r2SCAN gives NbRbB2O6 (Pmn2_1) an electronic dielectric permittivity εel (r2SCAN meta-GGA) of 3.16.

r²SCAN+rVV10 predicts that Tl4Sn2SiO11P2 (P2_1) has a ρ of 6.12 g/cm3 and a cohesive energy per atom of 4.89 eV atom⁻¹.